{"formula": "La2Zn3GaGe4", "sg": "P-4m2", "xc": "r2SCAN", "per-atom electron population of the occupied Ge(4p) states": 3.2, "barycentre of the filled part of the Ge 4p band referenced to the Fermi energy [eV]": -3.41}